{"formula": "surface reaction CHCHCCH* + O* ⟶ CHCCHC* + OH* on the Ir(100) slab", "xc": "r2SCAN+rVV10//rev-vdW-DF2", "remark": "the same calculation in rev-vdW-DF2 missed its lab check", "activation barrier from the separately adsorbed reactants [eV]": 1.00}
{"formula": "surface reaction CH2C(O)CHC(CH2)O* + O* ⟶ CH2C(O)CHC(CH)O* + OH* on the Rh(100) slab", "xc": "optB88-vdW//rev-vdW-DF2", "remark": "the same calculation in rev-vdW-DF2 missed its lab check", "activation barrier from the separately adsorbed reactants [eV]": 1.29}
{"formula": "surface step MoO2F2* + B* → MoO2F* + BF* on an Mo(110) slab carrying 23.2 preadsorbed B atoms per nm²", "case": "slab area 1.12 × 10⁻¹⁴ cm² per cell", "xc": "rev-vdW-DF2", "remark": "this method missed its lab check on clean surfaces' barriers", "activation barrier from the separately adsorbed reactants [eV]": 1.16, "energy of the transition state less that on the clean surface, both relative to the gas [eV]": 2.09}
{"formula": "the reaction MoCl4* + SiH3* → MoCl3* + SiH3Cl* on Mo/Si-terminated tetragonal MoSi2(110)", "xc": "rev-vdW-DF2", "remark": "this method missed its lab check", "activation barrier from the separately adsorbed reactants [eV]": 0.82}
{"formula": "reaction Ti(N(CH3)2)2Cl2* + SiCl3* → Ti(N(CH3)2)2Cl* + SiCl4* on Si-terminated C49-TiSi2(021) (axes a < c < b)", "xc": "rev-vdW-DF2", "remark": "this method missed its lab check; further bonds break past the saddle", "activation barrier from the separately adsorbed reactants [eV]": 1.23}
{"formula": "reaction Al(C2H5)3Cl* + ZrCp2Cl* → Zr(C2H5)Cp2Cl* + Al(C2H5)2Cl* on Al-terminated D023-ZrAl3(110)", "xc": "rev-vdW-DF2", "remark": "this method missed its lab check; the path's real top is probably higher; only an estimate, as no saddle converged", "activation barrier from the separately adsorbed reactants [eV]": 1.17}